Formula & Symmetry & Case & Functional & Remark & Result \\
\hline
cubic zinc telluride & - & Zr(Zn) center & HSE06 & - & emission width at 300 K (hole capture at charge 0) 0.21 eV \\
Dy2O2CN2 & P-3m1 & (0001) surface plane, O termination above Dy, from the bulk band edges & HSE06 & 4f levels left out & ionization energy 6.77 eV \\
OsSr2H6 & Fm-3m & (110) surface plane, 2 H termination above Sr2OsH2 & r2SCAN & - & filled surface states above valence top 0.50 eV; empty surface states below conduction bottom 0.21 eV; tensile surface stress averaged over directions 0.3 N/m \\
Mn2NiO6 & P-31m & - & r2SCAN & - & formation energy -1.53 eV/atom \\
L-antimony(III) oxide fluoride & - & (102) surface plane, Sb termination above F, O (out of OF), a half layer of Sb and OF, from the bulk band edges & r2SCAN+rVV10 & - & electron affinity 1.82 eV \\
MgAg2SiS4 & I-4 & Al(Mg) center, Δμ at the growth limit of lowest defect ΔHf & r2SCAN with HSE06 band edges & further charges may be stable & formation energy with Fermi level at valence band top (charge +1) -0.83 eV; formation energy with Fermi level at valence band top (charge -1) 4.91 eV \\
silver(I) fluorosulfate (AgSO3F) & P2_1 & N(O) center, 2a (0.06, 0.27, 0.75) & r2SCAN with HSE06 band edges & further charges may be stable & transition level above valence band (0/-1) 2.27 eV; transition level below conduction band (0/-1) 2.12 eV \\
CdMg5S6 & C2/m & (131) surface plane, CdMg5S6 termination above CdMg5S6, from the bulk band edges & HSE06 & - & electron affinity 2.63 eV \\
Ga3InN4 & Cm & Va(Ga) center, 2a (0.75, 0, 0.09) & r2SCAN with HSE06 band edges & further charges may be stable & unpaired electrons (charge +3) 0.00; unpaired electrons (charge +2) 1; unpaired electrons (charge +1) 0.00; unpaired electrons (charge -1) 2; unpaired electrons (charge -2) 1; unpaired electrons (charge -3) 0.00 \\
GdV0.5Ga0.5O3 & Pnma & random-alloy phase & r2SCAN+U & - & mixing energy 1.3 meV/atom; interaction parameter 0.026 eV per shared site; net spin moment 1.20 μB/atom; density 7.76 g/cm³; volume above Vegard's law -0.1 % \\
wurtzite gallium(III) nitride & - & diffusion of the Zn(Ga)-Va(Ga) complex, q = -4 & r2SCAN & The guest and the vacancy have formal charges of one sign, so they may repel, and be kept together only by the definition; this method missed its lab check & migration barrier (within the (0 0 1) plane) 2.21 eV \\
Ba5P4 & Cmce & (001) surface plane, 2 Ba termination above P, from the bulk band edges & HSE06 & - & electron affinity 0.56 eV \\
ZB gallium(III) arsenide & - & H(i)–Si(Ga) center & HSE06 & - & binding energy (positive if they attract) (Si_Ga(+1) + H_i(+1) → Si_Ga–H_i(+2)) -0.28 eV; binding energy (positive if they attract) (Si_Ga(+1) + H_i(-1) → Si_Ga–H_i(0)) 1.05 eV \\
Ti2La5O12 & C2/m & (001) surface plane, LaO2 termination above 2 O & r2SCAN & - & work function 5.50 eV \\
SnAl4Se7 & Pc & Se(Sn) center & r2SCAN+rVV10 with HSE06 band edges & - & emission width at 300 K (electron capture at charge -1) 0.55 eV \\
MgNi2O5 & Cmcm & (010) surface plane, MgO2 termination above O & r2SCAN & - & work function 4.76 eV \\
Nb5Ge0.75Ga2.25 & I4/mcm & random-alloy phase & r2SCAN & - & volume 16.8 Å³/atom \\
K4ZnAs2 & R-3m & As on Zn's site, in the growth that favours it most & r2SCAN+rVV10 with HSE06 band edges & - & formation energy with Fermi level in mid gap 0.56 eV \\
PZT 20/80 (Pb5ZrTi4O15) & Cmm2 & (130) surface plane, PbO termination above O, from the bulk band edges & r2SCAN & - & ionization energy 5.53 eV \\
SrBa2O3 & Immm & La(Sr) center, Δμ at the growth limit of lowest defect ΔHf & r2SCAN with HSE06 band edges & further charges may be stable & formation energy with Fermi level in mid gap -1.71 eV \\
alpha-trimagnesium diantimonide & - & C(Sb) center, Δμ at the growth limit of lowest defect ΔHf & r2SCAN+rVV10 with HSE06 band edges & - & formation energy with Fermi level at valence band top (charge 0) 1.93 eV; formation energy with Fermi level at valence band top (charge -1) 1.94 eV \\
La2CoMnO6 & R-3 & (11-20) surface, ending in O over O and O, from the bulk band edges & HSE06 & - & electron affinity 3.75 eV \\
ZnCdTe2 & P-4m2 & Te(i) center & r2SCAN+rVV10 with HSE06 band edges & - & unpaired electrons (charge +1) 1; unpaired electrons (charge 0) 0.00 \\
Ta2Mo2C3 & C2/m & (001) surface, ending in Mo over C & r2SCAN & - & work function 3.88 eV \\